Calculated properties

| Compound | Symmetry | Case | Functional | Theoretical largest eigenvalue gap in the neighborhood of the Fermi level [eV] | Theoretical occupied-unoccupied gap [eV] |
|---|---|---|---|---|---|
| chalcopyrite-type CuPN2 | - | Ge_N defect, 12.5% Ge doping | DFT (PBEsol) | 0.586 | 0.000 |
| monoclinic Sr2CoZnO2Se2 | Cm | S_O defect (next to 1 Zn), on 1 of 8 sublattice sites | LDA+U | 1.526 | 1.526 |